DFT results

La₃Co₂Ga₂N₃ (space group No. 139) by DFT-r2SCAN => DOS at the Fermi level 0.39 per eV per atom
SrCu₂ZnAl (space group No. 44) by DFT-r2SCAN => DOS at the Fermi level 0.39 per eV per atom
Hf2TiNbC4 (space group P2/m) by DFT-r2SCAN => DOS at the Fermi level 0.21 per eV per atom
ScCuAl (space group No. 74) by DFT-r2SCAN => DOS at the Fermi level 0.77 per eV per atom